Simulation summary

formula	space group	theory	formation energy [eV/atom]
sodium lithium gadolinium bromide (Na2LiGdBr6)	No. 146	r2SCAN+rVV10	-1.89
Ni-Cu-Sn compound Ni4Cu3Sn	No. 51	r²SCAN	-0.01
Ba3Pt7Sn2	R-3m	r²SCAN	-0.75
Ti-Ni-Pd compound Ti3NiPd2	No. 65	r²SCAN	-0.46
calcium yttrium telluride (CaY6Te8)	No. 225	r2SCAN+rVV10	-1.66
Ag-Al compound AgAl2	No. 164	r²SCAN	-0.03
Sc-Cu-In compound Sc3CuIn2	No. 123	r²SCAN	-0.46
CuAsO3	R-3	r²SCAN	-0.95
cesium silver iron fluoride (CsAgFeF6)	No. 62	r2SCAN+U	-2.35
Pd-Pt-Ag compound Pd2Pt3Ag	No. 123	r²SCAN	-0.01
Cr-Pt-Cu compound CrPt2Cu	No. 123	r²SCAN	-0.32
palladium indium antimonide (Pd3InSb2)	No. 63	r²SCAN	-0.49
strontium calcium sulfide (SrCa3S4)	No. 65	r²SCAN	-2.45
strontium gold scandium sulfide (SrAuScS3)	No. 11	r²SCAN	-1.69
Tl2TeI2Cl4	No. 87	r2SCAN+rVV10	-0.82
KTl2Np3O12	R-3m	r²SCAN	-2.35
Sr-Ag-Zn-Sn compound Sr2Ag4ZnSn3	No. 115	r²SCAN	-0.33
Ti2MnIr2AuAl2	No. 115	r²SCAN	-0.73
zirconium beryllium boride (Zr3Be2B4)	No. 12	r²SCAN	-0.79
Ta-Mn-Co compound Ta5Mn4Co	No. 123	r²SCAN	-0.14
C4H7N8NaO3	No. 2	r2SCAN+rVV10	-0.40
PbAcO2F	No. 11	r²SCAN	-2.91
Sc-Pt compound ScPt2	No. 141	r²SCAN	-1.22
La2SeS2	Cmc21	r2SCAN+rVV10	-2.40